{"compound": "scandium aluminum tungsten oxide (Sc3Al3WO12)", "space_group": "R3, no. 146", "method": "MN12-SX", "calculated minimum direct energy gap [eV]": 5.344}
{"compound": "zirconium tin telluride (ZrSnTe4)", "space_group": "Cmc2_1, no. 36", "system": "[010] axis strained uniaxially by +0.75%", "method": "B1WC", "calculated minimum direct energy gap [eV]": 0.975}
{"compound": "magnesium zinc oxide (MgZn5O6)", "space_group": "C222, no. 21", "system": "-1.6% equibiaxial strain in (010)", "method": "HSE06+D3(BJ)", "calculated minimum direct energy gap [eV]": 2.785}
{"compound": "ordered Cs0.5Rb0.5H", "space_group": "P4/mmm, no. 123", "system": "-1.2% equibiaxial strain in (110)", "method": "GW (G0W0@PBE)", "calculated minimum direct energy gap [eV]": 4.818}